Computed values

Formula	Symmetry	Functional	Result
Ba₇CaIr₂O₁₂	R32	r²SCAN	electron density of states mass 3.1 m_e; effective density of conduction states at 300 K 1.4e+20 per cm³; distance to the next conduction band of its spin 0.01 eV; distance to the conduction bottom of the other spin 1.87 eV; hole mass 3.0 m_e; hole density of states mass 2.3 m_e
Sr₂TiO(PO₄)₂	Cc	r²SCAN	electron density of states mass 5.6 m_e; effective density of conduction states at 300 K 3.4e+20 per cm³; distance to the next conduction band 0.03 eV; hole mass 5.8 m_e; hole density of states mass 6.3 m_e; effective density of valence states at 300 K 3.9e+20 per cm³
Na5RuO5	C2/m	r²SCAN	electron density of states mass 1.7 m_e; effective density of conduction states at 300 K 5.7e+19 per cm³; distance to the next conduction band of its spin 0.77 eV; hole mass 9.8 m_e; hole density of states mass 14 m_e; effective density of valence states at 300 K 1.3e+21 per cm³
K₃HSe	Pm3̄m	r²SCAN+rVV10	electron density of states mass 0.48 m_e; effective density of conduction states at 300 K 8.3e+18 per cm³; distance to the next conduction band 0.62 eV; hole mass 1.8 m_e; hole density of states mass 4.8 m_e; effective density of valence states at 300 K 2.6e+20 per cm³
KCaTiCl₆	C2/c	r²SCAN+U+rVV10	electron density of states mass 9.6 m_e; effective density of conduction states at 300 K 7.4e+20 per cm³; distance to the next conduction band of its spin 0.00 eV; distance to the conduction bottom of the other spin 0.64 eV; hole mass 17 m_e; hole density of states mass 6.5 m_e
CaZn₃V₄O₁₂	P1̄	r²SCAN+U	electron density of states mass 2.1 m_e; effective density of conduction states at 300 K 7.6e+19 per cm³; distance to the next conduction band of its spin 0.01 eV; distance to the conduction bottom of the other spin 0.41 eV; hole mass 5.1 m_e; hole density of states mass 4.6 m_e
Li₅InO₄	P2/m	r²SCAN	electron density of states mass 0.54 m_e; effective density of conduction states at 300 K 9.9e+18 per cm³; distance to the next conduction band 3.42 eV; hole mass 2.1 m_e; hole density of states mass 3.0 m_e; effective density of valence states at 300 K 1.3e+20 per cm³
C₃₀H₂₈N₂O₄	P1̄	r²SCAN+rVV10	electron density of states mass 9.2 m_e; effective density of conduction states at 300 K 7e+20 per cm³; distance to the next conduction band 0.00 eV; hole mass 9.2 m_e; hole density of states mass 8.6 m_e; effective density of valence states at 300 K 6.4e+20 per cm³